Simulation summary

DD-PBE0 + transition-state theory with r2SCAN prefactors gives oxygen vacancy in amorphous mixed In–Zn oxide, metal ratio In:Zn = 1:1 (mean across samples) (remark: a learned potential made the glass; not checked against measurements) an activation energy of the defect's diffusivity at charge +2, 100 to 400 °C of 1.21 eV. HSE06 (relaxed in HSE06) + transition-state theory with r2SCAN prefactors gives an O vacancy in amorphous In-Zn oxide (In:Zn = 2:1) (168-atom sample no. 1) (remark: a learned potential made the glass; not checked against measurements) an activation energy of the defect's diffusivity at charge +2, 100 to 400 °C of 0.85 eV and a log₁₀(D₀ / cm² s⁻¹) for charge state +2, 100–400 °C of -0.4. HSE06 + transition-state theory with r2SCAN prefactors predicts that oxygen vacancy in amorphous mixed In–Zn oxide, metal ratio In:Zn = 1:5 (N = 150 atoms, sample 3) (remark: a learned potential made the glass; not checked against measurements; corrected for the glass's own relaxation; a lower path may be missing) has an activation energy of the defect's diffusivity at charge +2, 100 to 400 °C of 1.16 eV and a log₁₀(D₀ / cm² s⁻¹) for charge state +2, 100–400 °C of -1.5. DD-PBE0 + transition-state theory with r2SCAN prefactors predicts that an O vacancy in amorphous Ga2O3 (180-atom sample no. 4) (remark: a learned potential made the glass; not checked against measurements; corrected for the glass's own relaxation; a lower path may be missing) has an activation energy of the defect's diffusivity at charge +2, 100 to 400 °C of 1.72 eV and a log₁₀(D₀ / cm² s⁻¹) for charge state +2, 100–400 °C of -0.4. HISS + transition-state theory with r2SCAN prefactors predicts that vacant O site in amorphous In–Ga–Zn oxide (In:Ga:Zn = 1:3:2) (N = 168 atoms, sample 2) (remark: a learned potential made the glass; not checked against measurements) has an activation energy of the defect's diffusivity at charge +2, 100 to 400 °C of 2.23 eV and a log₁₀(D₀ / cm² s⁻¹) for charge state +2, 100–400 °C of -0.8. HISS + transition-state theory with r2SCAN prefactors predicts that O-vacancy defect in amorphous InGaZnO4 (N = 168 atoms, sample 7) (remark: a learned potential made the glass; not checked against measurements; corrected for the glass's own relaxation) has an activation energy of the defect's diffusivity at charge +2, 100 to 400 °C of 1.77 eV and a log₁₀(D₀ / cm² s⁻¹) for charge state +2, 100–400 °C of -0.8. r2SCAN + transition-state theory gives vacant O site in amorphous In–Ga–Zn oxide (In:Ga:Zn = 4:1:1) (N = 174 atoms, sample 1) (remark: a learned potential made the glass; not checked against measurements) an activation energy of the defect's diffusivity at charge +2, 100 to 400 °C of 1.23 eV and a log₁₀(D₀ / cm² s⁻¹) for charge state +2, 100–400 °C of -1.5. r2SCAN + transition-state theory predicts that interstitial H in amorphous In-Ga-Zn oxide (In:Ga:Zn = 2:1:1) (171-atom sample no. 5) (remark: a learned potential made the glass; the activation energy is too high, to judge by measurements) has an activation energy of the defect's diffusivity at charge +1, 100 to 400 °C of 1.52 eV and a log₁₀(D₀ / cm² s⁻¹) for charge state +1, 100–400 °C of -1.4.